DFT results

formula & system & theory & heat of adsorption [kJ/mol] \\
\hline
MFS-type SiO2 at 375 K and 8 bar & Cl2 alone & r2SCAN-D4 & 34.3 \\
ATO-type AlPO4 at 360 K and 8 bar & CF4 alone & r2SCAN-D4 & 33.4 \\